Crystal & Symmetry & Case & Functional & Remark & Highest-frequency Γ mode without LO–TO splitting [cm⁻¹] \\
\hline
BiK$_2$CsF$_6$ & R3 & at p = 6 GPa & DFT-r2SCAN & without LO-TO splitting & 454 \\